Task: estimate the r²SCAN+rVV10 result for Y$_{4}$GeSbSe$_{2}$ (P2/m).
Answer: shear modulus 47.8 GPa, Young's modulus 118 GPa, Poisson ratio 0.23, density 5.71 g/cm³, hydrostatic bulk modulus 73.4 GPa and universal anisotropy index 0.68

Task: estimate the r2SCAN result for LiCo$_{6}$Ge$_{6}$ (P6/mmm).
Answer: shear modulus 105 GPa, Young's modulus 261 GPa, Poisson ratio 0.25, density 8.06 g/cm³, hydrostatic bulk modulus 170 GPa and universal anisotropy index 0.06
In experiments on it, the density is 7.67 g/cm³.